When hexagonal AlMn₂Hf₂C₃ (P6₃/mmc) is calculated with r2SCAN, the total magnetic moment per atom is 0.00 μ_B/atom.
When MnZrO3 (R3c) is calculated with r2SCAN, the shear modulus is 73 GPa and the Young's modulus is 193 GPa.